Pu (space group Fddd), (001) surface, 10.5 Å film
functional: HSE
remark: doubtful: it includes the strain energy of another functional's geometry
surface energy: 2.33 J/m²

orthorhombic SSn₂Te (space group Pmc2₁), (0 1 0)-oriented surface, 9.2 Å thick film
functional: GGA-PBEsol
remark: doubtful: the cells may differ in a second way, such as a distortion that only some of them made, so their differences needn't come from the stated change
surface energy: 0.25 J/m²